Simulation summary

Within DFT (r2SCAN), the (001) surface of CuAl3Sb2Se2 in P-4m2 is found to have an E_vac − E_VBM of 5.49 eV.

Within DFT (r2SCAN), MnCu2SiS4(1 0 0) surface in I-4 is found to have an E_vac − E_VBM of 5.95 eV.

The (1 1 -1) face of baddeleyite (ZrO2) was studied in r²SCAN+rVV10, where its E_vac − E_VBM equals 6.86 eV.

Within DFT (r2SCAN), LiSbO3(11-20) surface in R3c is found to have an E_vac − E_VBM of 7.56 eV.